Simulation summary

Within vdW-DF-cx, Ga4InAs2Sb3 [R3m] (remark: doubtful: it includes the strain energy of another functional's geometry) is found to have a heat of formation of -0.14 eV atom⁻¹.

Within PET-OMAD-S (machine-learned potential), In2B4NSb5 [P3m1] is found to have a heat of formation of 0.49 eV atom⁻¹.

rhombohedral Cu4P10Pb [#160] was studied in PBEsol+D3(BJ) (remark: doubtful: it includes the strain energy of another functional's geometry), where its heat of formation equals -0.07 eV atom⁻¹.

In4P3As [Amm2] was studied in DFT (r2SCAN), where its heat of formation equals -0.37 eV atom⁻¹.

trigonal Cd6S3SeTe2 [#156] was studied in DFT (PBE), where its heat of formation equals -0.54 eV atom⁻¹.

monoclinic NbPtSe2Te2 [#10] was studied in DFT (PBE), where its heat of formation equals -0.36 eV atom⁻¹.

tetragonal BiNbO4 [#115] was studied in MACE-MPA-0+D3(BJ) (machine-learned potential), where its heat of formation equals -2.08 eV atom⁻¹.

InScAl2O6 [P21/c] was studied in PW91 (remark: doubtful: it includes the strain energy of another functional's geometry), where its heat of formation equals -2.69 eV atom⁻¹.

monoclinic Al2Li3Sb2 [#12] was studied in DFT (PBE), where its heat of formation equals -0.10 eV atom⁻¹.

PtHf4C4Sn [P3m1] was studied in AM05 (remark: doubtful: it includes the strain energy of another functional's geometry), where its heat of formation equals -0.12 eV atom⁻¹.

Within WC, tetragonal MgO5Zn4 [#119] (remark: doubtful: it includes the strain energy of another functional's geometry) is found to have a heat of formation of -1.88 eV atom⁻¹.

monoclinic Br3Ge2I3K2 [#8] was studied in DFT (PBEsol), where its heat of formation equals -1.06 eV atom⁻¹.

Within PBE+U, hexagonal CrGaHg4O7 [#194] is found to have a heat of formation of -1.08 eV atom⁻¹.

monoclinic HfPtS2Se2 [#10] was studied in PET-OMAD-S (machine-learned potential) (remark: doubtful: it includes the strain energy of another functional's geometry), where its heat of formation equals -0.84 eV atom⁻¹.

PdNi3Pt2Si2 [Pm] was studied in DFT (PBEsol), where its heat of formation equals -0.53 eV atom⁻¹.

Within PBE+U, LaYNi2O6 [Pmc21] is found to have a heat of formation of -2.49 eV atom⁻¹.

monoclinic BiLuSe8Ta2 [#8] was studied in DFT (PBE), where its heat of formation equals -0.67 eV atom⁻¹.

cubic Co6Ga2Zr3 [#229] was studied in DFT (PBE), where its heat of formation equals -0.44 eV atom⁻¹.

Within MACE-MPA-0 (machine-learned potential), rhombohedral Ag2ClI [#166] is found to have a heat of formation of -0.41 eV atom⁻¹.

monoclinic NbO4V [#14] (ferromagnetic order) was studied in DFT (PBEsol) (remark: doubtful: it includes the strain energy of another functional's geometry), where its heat of formation equals -2.57 eV atom⁻¹.

Within PET-MAD-S 1.6 (machine-learned potential), orthorhombic NbS2Se2Tl3 [#42] is found to have a heat of formation of -0.79 eV atom⁻¹.

GaAlIn2N4 [Pmm2] was studied in PBE+D3(BJ), where its heat of formation equals -0.17 eV atom⁻¹.

Within DFT (PBE), CoPt2PdSi4 [Pm] is found to have a heat of formation of -0.62 eV atom⁻¹.

rhombohedral C4MoNbTa2 [#160] was studied in DFT (PBE), where its heat of formation equals -0.45 eV atom⁻¹.